DFT results

MACE-MPA-0 (machine-learned potential) run on Ti3Co3GeSi2 [P31m, trigonal], neutral titanium-on-silicon antisite defect, 27-atom cell, from the pure elements finished: defect formation enthalpy ΔHf = 2.76 eV
GGA-PBE run on Na2Zn [I4/mcm, tetragonal], (101) face, 6.7 Å film finished: WF = 2.81 eV
GGA-PBE run on δ-Ni2Al3 [P-3m1, trigonal], (10-10) face, 10.5 Å film finished: average nearest-neighbour interatomic distance = 2.411 Å, film thickness measured between the outermost atomic centers = 9.134 Å, shortest interatomic contact = 2.342 Å
HSE06@PBE run on Li2Se [Immm, orthorhombic], neutral selenium monovacancy, under +0.5% of biaxial strain in the (110) plane, 24-atom cell finished: calculated occupied-unoccupied gap = 1.508 eV